Calculated properties

compound; space group; theory; result
tetragonal Au2 Pd9 Sb1; P4/mmm, tetragonal; DFT (r2SCAN); "average Bader volume of Pd 15.3 Å3; average Bader volume of Au 17.4 Å3; average Bader volume of Sb 16.4 Å3"
TiPt6Cu3; P21/m; DFT (r2SCAN); "average Bader volume of Ti 8.6 Å3; average Bader volume of Pt 17.1 Å3; average Bader volume of Cu 10.4 Å3"
rhombohedral P3 S1 Te4 Y8; R-3m, rhombohedral; r2SCAN+rVV10; "average Bader volume of Y 16.0 Å3; average Bader volume of P 31.3 Å3; average Bader volume of Te 39.1 Å3; average Bader volume of S 28.6 Å3"
inverse spinel NiCo2O4; Imma, orthorhombic; r2SCAN+U; "average Bader volume of Ni 10.4 Å3; average Bader volume of Co 7.2 Å3; average Bader volume of O 10.2 Å3"
TlTaOBr4; C2; r2SCAN+rVV10; "average Bader volume of Tl 28.7 Å3; average Bader volume of Ta 11.1 Å3; average Bader volume of O 14.4 Å3; average Bader volume of Br 33.4 Å3"
orthorhombic Co1 O5 Te2; Pnma, orthorhombic; r2SCAN+U; "average Bader volume of Co 9.3 Å3; average Bader volume of Te 18.5 Å3; average Bader volume of O 14.3 Å3"
monoclinic Al1 Br2 Cu1 I2; C2, monoclinic; r2SCAN+rVV10; "average Bader volume of Cu 16.3 Å3; average Bader volume of Al 6.1 Å3; average Bader volume of I 46.8 Å3; average Bader volume of Br 38.2 Å3"
orthorhombic Ga1 Ge3 Ni2; C222_1, orthorhombic; DFT (r2SCAN); "average Bader volume of Ni 12.4 Å3; average Bader volume of Ga 13.8 Å3; average Bader volume of Ge 16.1 Å3"
orthorhombic Bi2 Ge1 Pt3; Cmcm, orthorhombic; DFT (r2SCAN); "average Bader volume of Pt 21.2 Å3; average Bader volume of Ge 14.5 Å3; average Bader volume of Bi 23.3 Å3"
tetragonal Cu1 In2 Li1 Se4; I-4, tetragonal; r2SCAN+rVV10; "average Bader volume of Li 3.7 Å3; average Bader volume of Cu 15.6 Å3; average Bader volume of In 21.1 Å3; average Bader volume of Se 34.5 Å3"
cubic Cu1 Ir1 Zr2; Fm-3m, cubic; DFT (r2SCAN); "average Bader volume of Zr 13.8 Å3; average Bader volume of Ir 26.6 Å3; average Bader volume of Cu 16.4 Å3"
monoclinic Ga3 I8 K1; C2/m, monoclinic; r2SCAN+rVV10; "average Bader volume of K 24.6 Å3; average Bader volume of Ga 18.7 Å3; average Bader volume of I 51.4 Å3"
monoclinic Bi1 Nb1 O4; C2, monoclinic; DFT (r2SCAN); "average Bader volume of Bi 20.3 Å3; average Bader volume of Nb 9.8 Å3; average Bader volume of O 15.6 Å3"
orthorhombic Pt1 Sn2 Y1; Cmcm, orthorhombic; DFT (r2SCAN); "average Bader volume of Y 17.8 Å3; average Bader volume of Pt 27.1 Å3; average Bader volume of Sn 24.9 Å3"
Y4Mg3Pt2; P2/m; DFT (r2SCAN); "average Bader volume of Y 20.3 Å3; average Bader volume of Mg 25.0 Å3; average Bader volume of Pt 35.9 Å3"
triclinic C14H14N2O5; P-1, triclinic; r2SCAN+rVV10; "average Bader volume of C 9.2 Å3; average Bader volume of H 5.3 Å3; average Bader volume of O 16.0 Å3; average Bader volume of N 14.8 Å3"
rhombohedral Al1 Cr1 O6 V2; R3, rhombohedral; r2SCAN+U; "average Bader volume of Al 3.2 Å3; average Bader volume of Cr 7.7 Å3; average Bader volume of V 7.9 Å3; average Bader volume of O 11.6 Å3"
MgHf5Rh6; Immm; DFT (r2SCAN); "average Bader volume of Mg 5.5 Å3; average Bader volume of Hf 13.1 Å3; average Bader volume of Rh 22.0 Å3"
monoclinic La4 Pd2 Rh1; Cm, monoclinic; DFT (r2SCAN); "average Bader volume of La 26.7 Å3; average Bader volume of Rh 29.7 Å3; average Bader volume of Pd 30.0 Å3"
tetragonal Co3 Ga1; I4/mmm, tetragonal; DFT (r2SCAN); "average Bader volume of Co 11.5 Å3; average Bader volume of Ga 11.9 Å3"
monoclinic Ge1 Ni4 V1; C2/m, monoclinic; DFT (r2SCAN); "average Bader volume of V 9.2 Å3; average Bader volume of Ni 11.3 Å3; average Bader volume of Ge 13.0 Å3"
tetragonal Ca2 Rh4 Sb3 Sn1; P-4m2, tetragonal; DFT (r2SCAN); "average Bader volume of Ca 14.4 Å3; average Bader volume of Rh 22.4 Å3; average Bader volume of Sn 20.8 Å3; average Bader volume of Sb 23.9 Å3"
orthorhombic In3 Sr1; Cmcm, orthorhombic; DFT (r2SCAN); "average Bader volume of Sr 21.4 Å3; average Bader volume of In 31.5 Å3"
orthorhombic Be1 Na2 S2; Ibam, orthorhombic; DFT (r2SCAN); "average Bader volume of Na 9.4 Å3; average Bader volume of Be 2.0 Å3; average Bader volume of S 35.4 Å3"